{"compound": "reaction Ir(C2H4)2(Cp)* → Ir(cyclo[CCHCHCHCH])(C2H4)2* + H* on Ir(211) precovered with 1.6 (Cp) per nm²", "system": "1.82 nm² cell", "method": "RPBE//rev-vdW-DF2", "remark": "an adsorbate's ring lies on the surface, and has nearly left its metal; the reactant is unbound in this method, so this means little", "reaction barrier measured from the adsorbed reactant [eV]": 0.51}